Calculated properties

crystal	symmetry	system	theory	remark	result
potassium silver antimonide K3Ag3Sb2	R-3m, rhombohedral	antimony-site germanium (Ge_Sb), 1 in 8	HSE06	-	theoretical largest eigenvalue gap in the neighborhood of the Fermi level 1.002 eV; theoretical E_gap (HOMO-LUMO) 0.000 eV; cell spin magnetic moment 1 Bohr magnetons; highest spin moment of any atom 0.279 Bohr magnetons
Ta2NbSe6H3	Cm	-	r2SCAN+D3(BJ)	-	bulk elastic modulus 54 GPa
LaY3Ni14	R3m	-	r2SCAN+rVV10	doubtful: it includes the strain energy of another functional's geometry	heat of formation -0.31 eV/atom
Y3Pt8Cu	P1	neutral Pt vacancy (site 4 of 4), 36-atom cell, from the pure elements	MS-B86bl	doubtful: it includes the strain energy of another functional's geometry	E_f 2.25 eV
VRuNi2Si5	Imm2	-	PBEsol	-	atomic volume 13.7 Å^3/atom
La-Rh-Pt-Sn compound La3Rh2PtSn3	P-62m, hexagonal	-	SevenNet-0 (machine-learned potential)	-	Voigt–Reuss–Hill shear modulus 19.80 GPa; Hill Young's modulus EH 55.53 GPa; elastic stiffness constant C11 113.7 GPa; elastic stiffness constant C12 77.92 GPa; elastic stiffness constant C13 87.70 GPa; elastic stiffness constant C33 119.2 GPa
Mn-Pt-Ni compound Mn2Pt6Ni	Fmmm, orthorhombic	(001) face, 5.8 Å film	PBEsol	not the ground state	DOS near EF (about ±0.2 eV) 1.103 states/eV per atom; spin polarization near EF 30.59 %; highest spin moment of any atom 3.857 Bohr magnetons
Ga4Al4PAs7	R3, rhombohedral	aluminum-site tin (Sn_Al) (site 2 of 2), 1 in 8	LDA	doubtful	cell spin magnetic moment 0.001 Bohr magnetons; highest spin moment of any atom 0.000 Bohr magnetons
Li2NbF6	P-31m	-	PBEsol+DMFT	-	largest long-lived d-shell local moment in the paramagnetic state 0.941 Bohr magnetons; largest instantaneous d-shell magnetic moment 1.330 Bohr magnetons
zirconium cobalt germanide Zr4Co7Ge6	Im-3m, cubic	zirconium-site manganese (Mn_Zr), 12.5% Mn	r2SCAN	-	spin polarization near EF 19.01 %; highest spin moment of any atom 3.982 Bohr magnetons
ZrMo2N3	P63/mcm	neutral N vacancy, 36-atom cell, from the pure elements	MACE-MPA-0 (machine-learned potential)	-	E_f 1.76 eV
La-Ni-In-Ga compound La2Ni4InGa3	P-4m2, tetragonal	neutral lanthanum interstitial (La_i), 30-atom cell	HSE06	-	DOS near EF (about ±0.4 eV) 0.447 states/eV per atom
magnesium hafnium titanium oxide Mg2HfTi3O10	Cm, monoclinic	-	HSE06	-	lattice constant a 9.855 angstrom; lattice parameter b 3.791 angstrom; lattice constant c 10.08 angstrom
magnesium zinc oxide MgZnO2	Pmc2_1, orthorhombic	(010) face, 16.8 Å film	SCAN	-	electron affinity (EA) 3.15 eV
NiAs-type titanium(II) selenide	-	titanium-site tungsten (W_Ti), 1 in 18	r2SCAN+SOC	-	energy of substitution 3.27 eV
cesium silver fluoride CsAg3F6	P1, triclinic	neutral silver interstitial (Ag_i), 30-atom cell	HISS	-	cell spin magnetic moment 1 Bohr magnetons; highest spin moment of any atom 0.687 Bohr magnetons
titanium nickel silicide TiNiSi2	P4/nmm, tetragonal	(100) face, 10.7 Å film	r2SCAN+rVV10	-	DOS near EF (about ±0.2 eV) 0.659 states/eV per atom
Ba-Pd compound Ba4Pd3	I-43d, cubic	neutral barium vacancy (V_Ba), 28-atom cell, Ba-rich	r2SCAN	-	E_f 1.67 eV
tantalum tungsten molybdenum silicide TaWMoSi6	I4mm, tetragonal	-	PET-MAD-S 1.6 (machine-learned potential)	-	lowest q = 0 optical phonon frequency ν_opt (minus sign if imaginary) 112.4 cm⁻¹
titanium tantalum niobium carbide Ti4Ta3NbC8	C2/m, monoclinic	-	r2SCAN	-	DOS near EF (about ±0.4 eV) 0.290 states/eV per atom
V-Pt compound V2Pt3	I4/mmm, tetragonal	platinum-site iridium (Ir_Pt) (next to 8 Pt and 4 V), 1 in 15	r2SCAN	-	energy of substitution 0.25 eV
vanadium molybdenum carbide V2Mo2C3	C2/m, monoclinic	-	r2SCAN	-	DOS near EF (about ±0.2 eV) 0.496 states/eV per atom
Nb-Cr-Mn compound Nb2CrMn	Fm-3m, cubic	(110) face, 6.5 Å film	LDA	-	net spin moment 0.53 μ_B/atom
Mg2AgInS4	Fmm2	-	mTASK	-	energy at which optical absorption first reaches 10 per micrometre 4.115 eV; R(589 nm) 11.57 %; optical constant n at 589 nm 2.031; k at 589 nm 0.000; optical constant n at 193 nm 2.264; k at 193 nm 1.123